Q: What does r²SCAN+rVV10 give for a wurtzite Al0.67Sc0.33N(0001) thin-film capacitor with its top and bottom Pt(111) electrodes shorted together (6 cation planes thick, ordered alloy with zigzag chains of the rarer cation, fcc Pt strained to fit the film, abrupt single-domain model, planes counted from the interface that the polarization points away from) (remark: not checked against measurements)?
A: The out-of-plane polar cation–anion displacement in cation layer 1 is 0.45 Å, the out-of-plane polar cation–anion displacement in cation layer 2 is 0.52 Å, the out-of-plane polar cation–anion displacement in cation layer 3 is 0.52 Å, the out-of-plane polar cation–anion displacement in cation layer 4 is 0.51 Å, the out-of-plane polar cation–anion displacement in cation layer 5 is 0.51 Å and the out-of-plane polar cation–anion displacement in cation layer 6 is 0.57 Å.

Q: What does PBEsol give for the band of the torsion of NH2 bonded to Ga (the 3rd highest in wavenumber of 4 such; 3 modes per cell) on (3 NH2 + NH3)/GaN(0001) with one adsorbate atop every surface Ga (1.0 nm² cell) (remark: the slab has an unscreened polarization field)?
A: The intensity-weighted mean harmonic frequency is 446 cm^-1.

Task: estimate the rev-vdW-DF2//r²SCAN+rVV10 result for the reaction H* + H* → H2(g) (recombinative desorption) at the two atoms of one dimer (Si-H and Si-H) on hydrogen-passivated silicon (001) 2×1 surface with one C neighbour in the top layer, at the nearest equivalent site not bonded to the reaction site (2.36 nm² cell) (remark: not checked against measurements).
Answer: E_rxn to fully separated products 1.94 eV, reaction energy with products still adsorbed 1.90 eV and desorption energy E_des (gaseous product) 0.04 eV

Task: estimate the r²SCAN+rVV10 result for the band of the symmetric Si-C stretch of CH3 bonded to Si (one mode per cell) at the reacting site after the step Ge-H* + SiMe3(NMe2) → Ge-SiMe3* + HNMe2 on H–Ge(100)(2×1) with one Ge–H bond per dimer atom (1.3 nm² cell) (remark: the product may have lower forms).
Answer: harmonic frequency ω 623 cm^-1 and harmonic frequency with H replaced by D 557 cm^-1